DFT results

WC predicts that InAsO4 in Cmcm has an atomic volume of 13 Å³ per atom.
OFR2 predicts that D022 Al3Zr in No. 139 has an atomic volume of 17 Å³ per atom.
GGA-PBEsol gives GeSiO4 in No. 65 (+1% isotropic strain within the (001) plane) a strain energy of 2.030 meV atom⁻¹ and an average in-plane stress (tensile positive) of 4.174 GPa.
r2SCAN+SOC gives PtAu5 in Cmmm (-1.2% biaxial strain in the (100) plane) a DOS near E_F (about ±0.2 eV) of 0.300 states/eV per atom, a strain energy of 1.933 meV atom⁻¹ and an average in-plane stress (tensile positive) of -1.707 GPa.
HSE gives YNaOS in R-3m a ΔE_f of -2.5 eV/atom.
PET-OMAD-S (machine-learned potential) predicts that In3AgLa2 in No. 156 has a lowest Γ-point phonon frequency excluding acoustic modes (imaginary reported as negative) of 75.68 cm⁻¹.
r²SCAN gives YInO3 in Pnma a m_e* of 0.39 m_0.
PET-MAD-S 1.6 (machine-learned potential) gives Au3CuBa8 in No. 12 a Hill shear modulus of 10.24 GPa, an aggregate Young's modulus Y (VRH) of 26.42 GPa, a highest Gamma-point phonon wavenumber of the calculated cell of 102.8 cm⁻¹, a formation energy referenced to the I4/mmm phases of Ba2Cu and Ba2Au of -1.838 meV atom⁻¹, a Hill-averaged Poisson ratio of 0.290 and a longitudinal sound velocity v_l (polycrystalline) of 2.430 km/s.